AlZn12Ag6 (R-3) by r2SCAN meta-GGA => CIELAB lightness L* 90, CIE 1976 a* coordinate 0.00, CIE 1976 b* coordinate 1, chroma (C*ab) 1
ZnMn3O(PO4)3 (P21/m) by r²SCAN+U => mean Bader charge on zinc atoms 1.46 e, mean Bader charge on manganese atoms 1.92 e, mean Bader charge on phosphorus atoms 3.89 e, mean Bader charge on oxygen atoms -1.45 e
Y5Lu11O24 (C2) by r2SCAN meta-GGA => number of 5d electrons per lutetium atom in filled states 1.2, centroid of the occupied Lu 5d PDOS (E_VBM = 0) -2.42 eV, number of 4f electrons per lutetium atom in filled states 14, centroid of the occupied Lu 4f PDOS (E_VBM = 0) -1.54 eV, number of 4d electrons per yttrium atom in filled states 1.2, centroid of the occupied Y 4d PDOS (E_VBM = 0) -2.45 eV
NH4InI3 (Pmm2) by r²SCAN+rVV10 => interband imaginary permittivity ε″ at 0.5 eV 0.00, interband imaginary permittivity ε″ at 0.75 eV 0.00, interband imaginary permittivity ε″ at 1 eV 0.00, interband imaginary permittivity ε″ at 1.25 eV 0.00, interband imaginary permittivity ε″ at 1.5 eV 0.00, interband imaginary permittivity ε″ at 2 eV 0.43
Zn5Pt2Sc4 (P2/m) by r2SCAN meta-GGA => shear modulus 25.7 GPa, elastic modulus (E) 69.9 GPa, Poisson's coefficient ν 0.36, theoretical density 7.46 g/cm³, modulus of hydrostatic compression 80.6 GPa, universal anisotropic index 4.0
TbCuS2 (P21/c) by r2SCAN meta-GGA => formation enthalpy -1.62 eV/atom
CuYBaSeS2 (Cmcm) by HSE06 hybrid DFT => calculated Eg 1.98 eV
Cu3Ca2 (Cmce) by r2SCAN meta-GGA (remark: metallic, and in good metals electrons carry most of the heat) => Pugh's ratio B/G 2.39, longitudinal speed of sound 4.43 km s⁻¹, vt 2.30 km s⁻¹, Debye sound velocity vD 2.57 km s⁻¹, T_Debye 283 K, minimal lattice thermal conductivity (k_min) 0.69 W m-1 K-1
ZrNb4Mo5 (P4/mmm) by r2SCAN meta-GGA => mean atomic volume 17.0 Å³ per atom
HfCr3Cu2S8 (Pmna) by r2SCAN meta-GGA => density of states at the Fermi level 0.32 per eV per atom
CoNi3P2 (Ibam) by r2SCAN meta-GGA => formation enthalpy -0.46 eV/atom
TlPdDy (P-62m) by r2SCAN meta-GGA => ωp 3.57 eV, √⟨v_F²⟩ 3.57 ×10⁵ m/s, ρλ 17.8 ×10⁻¹⁶ Ω m², smallest intraband plasma frequency 2.69 eV, maximum plasma frequency 4.88 eV, figure of merit ρλ along the optimal transport axis 9.55 ×10⁻¹⁶ Ω m²